Cs$_{2}$KNiF$_{6}$ (Fm-3m) was studied in LDA+U, where its DOS near E$_{F}$ (about ±0.2 eV) equals 0.515 states/eV per atom, its spin polarisation in the vicinity of the Fermi level equals 100 % and its highest spin moment of any atom equals 1.278 μB.
Au$_{2}$AgCu$_{2}$Sn$_{2}$ (C2/m) (using the Au$_{2}$AgCu$_{2}$Ga$_{2}$ cell parameters) was studied in r2SCAN, where its DOS near E$_{F}$ (about ±0.2 eV) equals 0.243 states/eV per atom.